Simulation summary

compound; symmetry; system; method; remark; result
Zn2SiO4-III; -; B on Zn's site; a hydrogen-like model (on r2SCAN's band mass); a hydrogen-like estimate; "HSE06 donor ionization energy 0.12 eV; deepest defect transition level measured from the nearer of the VBM and CBM (HSE06) 0.12 eV"
orthorhombic Gd₂(CN₂)NI(130); Cmmm; -; r2SCAN meta-GGA; -; specific surface energy 0.78 J/m2